Calculated properties

Q: What does EV93 give for LuGaNb2O8 [Cm]?
A: The mean electronic dielectric constant ε_∞ is 4.365 and the direction-averaged n(0) is 2.089.

Q: What does AK13 give for monoclinic Rb2AgTlI4 [P2/m, monoclinic]?
A: The mean electronic dielectric constant ε_∞ is 3.028 and the direction-averaged n(0) is 1.740.

Q: What does EV93 give for tetragonal strontium indium sulfide (SrIn2S4) [I422, tetragonal]?
A: The mean electronic dielectric constant ε_∞ is 4.955, the direction-averaged n(0) is 2.226 and the birefringence (n_e − n_o) is 0.265.

Q: What does PBEsol give for monoclinic CsRbNa2TiTe4 [P2, monoclinic] (remark: doubtful)?
A: The mean electronic dielectric constant ε_∞ is 4.720 and the direction-averaged n(0) is 2.172.

Q: What does r2SCAN give for monoclinic Fr2K2BrCl3 [Pm, monoclinic]?
A: The mean electronic dielectric constant ε_∞ is 2.420 and the direction-averaged n(0) is 1.556.

Q: What does PBEsol give for orthorhombic tantalum pentoxide (Ta2O5) [Pmmn, orthorhombic] (+4.5% equibiaxial strain in (001))?
A: The mean electronic dielectric constant ε_∞ is 5.500 and the direction-averaged n(0) is 2.345.
When unstrained Ta2O5 (phase not stated) is measured, the electronic permittivity is 4.84 (refractive index squared) and the refractive index is 2.28 (at 400 nm).

Q: What does PBEsol+U give for ScAuS2 [R3m] (remark: doubtful)?
A: The mean electronic dielectric constant ε_∞ is 11.96 and the direction-averaged n(0) is 3.458.

Task: estimate the PBEsol result for orthorhombic CdZn7Se2Te6 [Pmm2, orthorhombic] (-1.6% equibiaxial strain in (010)) (remark: doubtful).
Answer: mean electronic dielectric constant ε_∞ 8.809 and direction-averaged n(0) 2.968

Task: estimate the r2SCAN result for orthorhombic HgMg3Te2Se2 [Amm2, orthorhombic] (remark: doubtful).
Answer: mean electronic dielectric constant ε_∞ 5.975 and direction-averaged n(0) 2.444

Task: estimate the PBEsol result for Zn3Se2O [Cmc21] (remark: doubtful).
Answer: mean electronic dielectric constant ε_∞ 7.133, average lattice thermal conductivity at 300 K 8.178 W/(m K), orientation-averaged phonon thermal conductivity at 300 K for isotopically pure material 8.509 W/(m K) and direction-averaged n(0) 2.671

Q: What does r2SCAN give for Ba2TlTaO6 [Fm-3m]?
A: The mean electronic dielectric constant ε_∞ is 4.831, the direction-averaged n(0) is 2.198 and the birefringence (n_e − n_o) is 0.000.

Q: What does AM05 give for trigonal sodium hexafluorostannate (Na2SnF6) [P-31m, trigonal]?
A: The mean electronic dielectric constant ε_∞ is 2.007, the direction-averaged n(0) is 1.417 and the birefringence (n_e − n_o) is 0.004.